Computed values

| Crystal | Space group | System | Functional | ΔE_sub [eV] |
|---|---|---|---|---|
| Ta2GaC MAX phase | P63/mmc | Co substituting for Ta, 1 in 16 | HSE06 | 2.98 |